bare (0001)-oriented ruthenium surface, C atom (in C14H17Ru; bonded to 3 C and Ru; C-C 1.43 to 1.50 Å, C-Ru 2.17 Å) of the adsorbed product of the step Ru(EtCp)2 → C14H17Ru* + H* (Ru(EtCp)2 dissociates at a C-H bond of an ethyl's CH3), at a coverage of 0.99/nm²
functional: r2SCAN+rVV10
remark: the product may have lower forms
height relative to the topmost heavy atom of the surface before adsorption: 5.8 angstrom

clean amorphous InGaZnO$_{4}$, F atom (bonded to Ga of the surface; F-surface Ga 1.74 Å) of reacted XeF2 (split into Xe (on Zn) and 2 × F (on Ga)), at a coverage of 0.86/nm²
functional: r2SCAN+rVV10
remark: one small patch, and a learned potential made the glass; other products may be lower
height relative to the topmost heavy atom of the surface before adsorption: 0.3 angstrom

bare, unpassivated (0001) surface of the α polymorph of Al$_{2}$O$_{3}$, F atom (bonded to Al of the surface; F-surface Al 1.64 Å) of reacted MoF6 (split into F4Mo (on Al and O) and 2 × F (on Al)), at a coverage of 0.73/nm²
functional: r2SCAN+rVV10
remark: other products may be lower
height relative to the topmost heavy atom of the surface before adsorption: 2.3 angstrom

dried amorphous SiO$_{2}$ substrate with exposed, strained silicon sites and 1.4 × 10¹⁴ free OH groups per cm², C atom (bonded to N and 2 C; C-N 1.38 Å, C-C 1.40 Å) of intact adsorbed benzotriazole, at a coverage of 0.69/nm²
functional: r2SCAN+rVV10
remark: one small patch, and a learned potential made the glass; the surface is metastable, as it has a lower form
height relative to the topmost heavy atom of the surface before adsorption: 0.9 angstrom

bare CoSi2(111), ending in a Si-Co-Si trilayer, Cl atom (bonded to Ti; Cl-Ti 2.24 Å) of intact adsorbed TiCl4, coverage 0.91 per nm²
functional: r2SCAN+rVV10
remark: at best metastable, as a reacted form is lower
height relative to the topmost heavy atom of the surface before adsorption: 2.8 angstrom

(-111)-oriented monoclinic ZrO$_{2}$ after surface hydroxylation (4.5 × 10¹⁴ OH/cm² in bridging sites), F atom (bonded to Zr of the surface; F-surface Zr 1.99 Å; one of 2 alike) of reacted NF3 (split into NO (with O from the slab, with no bond to the surface) and 3 × F (on Zr)), at a coverage of 0.75/nm²
functional: r2SCAN+rVV10
remark: other products may be lower
height relative to the topmost heavy atom of the surface before adsorption: 0.7 angstrom

bare β-Si$_{3}$N$_{4}$ (0001) surface, Cl atom (bonded to Si of the surface; Cl-surface Si 2.05 Å) of the adsorbed product of the step HfCl3* → HfCl2* + Cl* (earlier: HfCl4 dissociates at its bond to Cl), at a coverage of 0.67/nm²
functional: r2SCAN+rVV10
remark: the surface is metastable, as it has a lower form; the product may have lower forms
height relative to the topmost heavy atom of the surface before adsorption: 1.5 angstrom

bare Si(100), with buckled dimers (p(2×2)), O atom (in C5MoO5; bonded to C; O-C 1.14 Å) of reacted Mo(CO)6 (split into C5MoO5 (on Si) and CO (on Si)), coverage 0.85 per nm²
functional: r2SCAN+rVV10
remark: other products may be lower
height relative to the topmost heavy atom of the surface before adsorption: 3.6 angstrom